{"compound": "rhombohedral Bi1 O3 Sc1", "space_group": "R-3", "system": "neutral Bi-on-Sc antisite, 30-atom simulation cell, with respect to the elemental phases", "method": "PET-OMat-S+D3(BJ) (machine-learned potential)", "defect formation energy [eV]": 6.2}
{"compound": "monoclinic Ag9 Bi2 Y1", "space_group": "C2/m", "system": "neutral Y-on-Ag antisite (site 1 of 3), 36-atom simulation cell, with respect to the elemental phases", "method": "PBEsol", "defect formation energy [eV]": -0.9}
{"compound": "beta-CuB4O7", "system": "B-site Si (site 2 of 2), 1/16 substitution", "method": "r2SCAN+D3(BJ)-ATM", "remark": "doubtful: it includes the strain energy of another functional's geometry", "substitution energy [eV]": -0.2}
{"compound": "hexagonal Co1 La1 Ni1", "space_group": "P-6m2", "system": "neutral native Co interstitial, supercell of 24 atoms", "method": "PBEsol", "largest shift of a host atom [Å]": 0.363}
{"compound": "Lu2Si2O7", "space_group": "C2/m", "system": "Li substituting for Si, 1 in 6", "method": "r2SCAN", "remark": "doubtful: the cell isn't fully relaxed", "substitution energy [eV]": 11.1}
{"compound": "orthorhombic Al4 N1 P3", "space_group": "Amm2", "system": "neutral P vacancy (site 1 of 2), 32-atom simulation cell, with respect to the elemental phases", "method": "PBEsol", "defect formation energy [eV]": 2.5}
{"compound": "rhombohedral Au1 Cu2 Sn3", "space_group": "R-3c", "system": "neutral Cu vacancy, supercell of 24 atoms", "method": "HSE06", "density of states within about 0.4 eV of the Fermi level [states/eV per atom]": 0.304}
{"compound": "rhombohedral Cd1 Mg1 S1 Te1(11-20) slab", "space_group": "R3m", "system": "8.6 Å thick film", "method": "HSE06", "ionization potential [eV]": 6.0}
{"compound": "Nb3CN2", "space_group": "Immm", "system": "(001) surface, 4.7 Å film", "method": "r2SCAN", "remark": "doubtful", "work function [eV]": 3.5}
{"compound": "hexagonal Ge1 Mn1 Pt1(11-20) slab", "space_group": "P-6m2", "system": "4.2 Å thick film", "method": "r2SCAN", "work function [eV]": 4.4}
{"compound": "triclinic Hg4 Se1 Te4 Zn1", "space_group": "P1", "method": "HSE06", "remark": "doubtful: it includes the strain energy of another functional's geometry", "energy of mixing from Zn5SeTe4 and Hg5SeTe4 in the I-4 structure [meV/atom]": 2.865}
{"compound": "Fe1 Ir4 Zn1", "system": "slab model of the (110) surface, ~8 Å thick", "method": "PBEsol", "remark": "not the ground state", "lattice constant a [Å]": 3.811, "lattice constant b [Å]": 11.12, "mean distance to the nearest neighbour [Å]": 2.568, "height between the outermost atoms [Å]": 6.090}
{"compound": "tetragonal In1 Ru3 Zr2", "space_group": "P4/mmm", "system": "neutral C in an interstitial position, 24-atom simulation cell, with respect to the elemental phases", "method": "optB88-vdW", "remark": "doubtful: it includes the strain energy of another functional's geometry", "defect formation energy [eV]": 1.2}
{"compound": "cubic ordered Mo0.75W0.25", "space_group": "Fm-3m", "method": "EAM (force field)", "elastic Debye temperature [K]": 432.5}
{"compound": "O5 Sr2 Zn3", "system": "slab model of the (010) surface, thickness: approx. 8 Å, indexing: ordered cell, substitution: Mg for outermost Zn", "method": "HSE06", "computed band gap [eV]": 3.2}
{"compound": "YNiZnSi2", "space_group": "I-4m2", "system": "(100) surface, 7.8 Å film", "method": "PBEsol+DMFT", "largest lasting moment of a d shell in the paramagnet [μB]": 0.063, "largest instantaneous moment of a d shell [μB]": 0.962, "mass enhancement of the quasiparticles": 1.084}
{"compound": "D03 Cu3Al", "system": "Cu-site Zn (next to 8 Cu), with 16.7% zinc", "method": "PBEsol", "density of states within about 0.4 eV of the Fermi level [states/eV per atom]": 0.222}
{"compound": "IrSiTe", "space_group": "P21/c", "system": "(010) surface, 12.5 Å film", "method": "HSEsol", "electron affinity [eV]": 4.7}
{"compound": "orthorhombic Ga1 Ti3(100) slab", "space_group": "Pmmn", "system": "6.9 Å thick film", "method": "CHGNet 0.3.0 (machine-learned potential)", "surface energy [J/m²]": 1.1}
{"compound": "As1 P1", "system": "neutral P vacancy in a sheet, P-rich case, periodic cell with 32 atoms", "method": "PBEsol", "remark": "doubtful: a missing or small moment may come from starting with too little spin, or none", "defect formation energy [eV]": 1.8}
{"compound": "monoclinic Br1 I1 Sc1", "space_group": "P2_1/m", "system": "Br-site S, 1/8 substitution", "method": "PET-OMat-S (machine-learned potential)", "remark": "doubtful: it includes the strain energy of another functional's geometry", "substitution energy [eV]": -0.8}
{"compound": "tetragonal C1 Fe1 La1 N1", "space_group": "P4/nmm", "method": "BLYP", "density of states within about 0.2 eV of the Fermi level [states/eV per atom]": 0.386}
{"compound": "tetragonal C5 Ta1 Ti4(001) slab", "space_group": "I4/m", "system": "8.7 Å thick film", "method": "r2SCAN", "work function [eV]": 4.1}
{"compound": "D022 TaAl3", "system": "Ta-site Sn, 1/9 substitution", "method": "PBEsol", "density of states within about 0.4 eV of the Fermi level [states/eV per atom]": 0.300}